the aqueous cleavage of the Si-N bond of SiCl(OH)2-NHSiH3 (a cluster model of nitride with leftover Cl) by H2PO4⁻, 3 further explicit waters, etchant at 1 mol/L, associative path
functional: ωB97M-V/SMD//B3LYP-D4
remark: this method missed its lab check
relative Gibbs energy of the pre-reactive complex (25 °C, separated reactants as zero): 9.7 kJ mol⁻¹
free energy of the Si–O bond-forming transition state TS1 relative to the isolated reactants at 25 °C: 14.5 kJ mol⁻¹
ΔG of the first intermediate (adduct) vs. separated reactants at 25 °C: -0.3 kJ mol⁻¹
free energy of the hydrogen-transfer transition state TS2 with respect to the isolated reactants at 25 °C: 29.3 kJ mol⁻¹
relative free energy at 25 °C of the adduct formed as the second intermediate, with the sum of the isolated reactants set to zero: -11.2 kJ mol⁻¹
free energy at 25 °C of the third activated complex (cleavage of the Si-N bond) with the separated reactants taken as zero: 7.7 kJ mol⁻¹

aqueous cleavage of the Si-N bond of Si(SiH3)3-NHSiH3 (a cluster model of silicon-rich nitride) by water, neat H₂O, associative path, 3 added explicit H₂O
functional: r²SCAN-D4/SMD//B3LYP-D4
remark: this method missed its lab check
relative Gibbs energy of the pre-reactive complex (25 °C, separated reactants as zero): 20.1 kJ mol⁻¹
G(adduct intermediate) − G(separated reactants) at 25 °C: 90.9 kJ mol⁻¹
product-complex free energy at 25 °C, referenced to the free reactants: -8.2 kJ mol⁻¹

hydrolytic cleavage of the germanium–oxygen bond of the GeO<sub>2</sub> model compound Ge(OGeH<sub>3</sub>)<sub>2</sub>(OH)-OGeH<sub>3</sub> by H2O in an aqueous medium, neat H₂O, associative path, 3 added explicit H₂O
functional: LC-ωPBE-D3(BJ)/SMD//B3LYP-D4
remark: this method missed its lab check
relative Gibbs energy of the pre-reactive complex (25 °C, separated reactants as zero): 11.6 kJ mol⁻¹
Gibbs free energy of the first transition state (Ge-O bond formation and 2 H transfers) relative to the separated reactants at 25 °C: 68.7 kJ mol⁻¹
ΔG of the first intermediate (adduct) vs. separated reactants at 25 °C: 40.4 kJ mol⁻¹
relative free energy at 25 °C of the adduct formed as the second intermediate, with the sum of the isolated reactants set to zero: 38.8 kJ mol⁻¹
Gibbs free energy change ΔG on going from the separated reactants to the second TS (Ge–O scission) at 25 °C: 39.1 kJ mol⁻¹
product-complex free energy at 25 °C, referenced to the free reactants: 23.2 kJ mol⁻¹

aqueous Si–Si hydrolysis of the silicon model cluster SiH<sub>2</sub>(SiH<sub>3</sub>)–SiH<sub>3</sub>, +2 explicit H2O, pure H2O, direct, no adduct
functional: r²SCAN-D4/SMD//B3LYP-D4
remark: this method missed its lab check
relative Gibbs energy of the pre-reactive complex (25 °C, separated reactants as zero): 23.3 kJ mol⁻¹
Gibbs free energy of the TS relative to separated reactants, Si-O formation with Si-Si cleavage and H transfer, at 25 °C: 142.7 kJ mol⁻¹
product-complex free energy at 25 °C, referenced to the free reactants: -37.8 kJ mol⁻¹

F⁻ attack cleaving the Si-O bond of SiH(CH<sub>3</sub>)<sub>2</sub>-OSiH<sub>3</sub>, a cluster model of a silylated oxide or low-k film, in water, microsolvated by 3 extra waters, 1 mol/L etchant, associative route
functional: ωB97M-V/SMD//B3LYP-D4
remark: this method missed its lab check
relative Gibbs energy of the pre-reactive complex (25 °C, separated reactants as zero): 39.5 kJ mol⁻¹
free energy of the Si–F bond-forming transition state TS1 relative to the isolated reactants at 25 °C: 57.1 kJ mol⁻¹
G(adduct intermediate) − G(separated reactants) at 25 °C: 55.1 kJ mol⁻¹
Gibbs free energy change ΔG on going from the separated reactants to the second TS (Si–O scission) at 25 °C: 69.9 kJ mol⁻¹
product-complex free energy at 25 °C, referenced to the free reactants: 58.4 kJ mol⁻¹

aqueous-phase Si–H scission by HF<sub>2</sub>⁻ in the SiH(SiH<sub>3</sub>)F-H cluster model of Si, microsolvated by 3 extra waters, 1 mol/L etchant, associative route
functional: LC-ωPBE-D3(BJ)/SMD//B3LYP-D4
remark: this method missed its lab check
relative Gibbs energy of the pre-reactive complex (25 °C, separated reactants as zero): 24.2 kJ mol⁻¹
G(adduct intermediate) − G(separated reactants) at 25 °C: 11.3 kJ mol⁻¹
Gibbs energy of the second transition state relative to the separated reactants (Si-O forms, Si-H breaks and H transfer, 25 °C): 57.5 kJ/mol
product-complex free energy at 25 °C, referenced to the free reactants: -82.2 kJ mol⁻¹

aqueous GeF<sub>3</sub>-OGe(OH)<sub>3</sub> + HF + H<sub>3</sub>O⁺ reaction (Ge–O cleavage, GeO<sub>2</sub> cluster model), associative mechanism, 3 additional explicit waters, preformed etchant complex at 1 mol/L
functional: r²SCAN-D4/SMD//B3LYP-D4
remark: this method missed its lab check
relative Gibbs energy of the pre-reactive complex (25 °C, separated reactants as zero): 22.9 kJ mol⁻¹

water attack that cleaves the Ge–N bond of the oxidized germanium nitride surface model GeF<sub>3</sub>-NH<sub>2</sub> in an aqueous medium, neat H₂O, associative path, 3 added explicit H₂O
functional: DLPNO-CCSD(T)/CBS//B3LYP-D4 plus ωB97M-V/SMD solvation
remark: this method missed its lab check
relative Gibbs energy of the pre-reactive complex (25 °C, separated reactants as zero): 27.9 kJ mol⁻¹
ΔG of the first intermediate (adduct) vs. separated reactants at 25 °C: -5.1 kJ mol⁻¹
free energy of the hydrogen-transfer transition state TS2 with respect to the isolated reactants at 25 °C: 3.7 kJ mol⁻¹
relative free energy at 25 °C of the adduct formed as the second intermediate, with the sum of the isolated reactants set to zero: -4.5 kJ mol⁻¹
Gibbs free energy change at 25 °C from the separated reactants to the third transition state (2 H transfers): 2.1 kJ mol⁻¹
ΔG(separated reactants → adduct IM3) at 25 °C: -41.4 kJ mol⁻¹